Compound  Symmetry  Case  Theory  Remark  Result
amorphous InGaZnO4 generated with a cooling rate of 270 K/ps  -  Ga atom (neighbours O at 1.78, 1.80 and 1.80 Å; nearest metal Ga at 3.17 Å; 2.43 Å from the defect) at an O vacancy (charge +2; the missing O was bonded to 1 In, 1 Ga and 2 Zn; nearest metals In at 2.2 Å, Ga at 2.4 Å, Zn at 2.4 Å, Zn at 2.5 Å and In at 3.6 Å)  r2SCAN ΔSCF  not checked against measurements; a learned potential made the glass; without the cell's charged background, about 0.2 eV higher per unit of positive charge  Ga 2p core-level shift (CLS) from the mean Ga binding energy in the pristine film 1.38 eV
α-quartz silicon dioxide  P3_221  pair made of Ge replacing Si and the O self-interstitial, charge -1, spin 1/2, about C1 symmetry, nucleus: Ge with 5 O at 1.76 to 1.91 Å, part of the defect, 1.91 Å from the atom with the most spin  PBEsol on HSE06 geometries  the isotropic part lacks core polarization  isotropic ⁷³Ge hyperfine constant 24.3 MHz; ⁷³Ge anisotropic hf coupling A_aniso (A∥ = A_iso + 2A_aniso) 0.61 MHz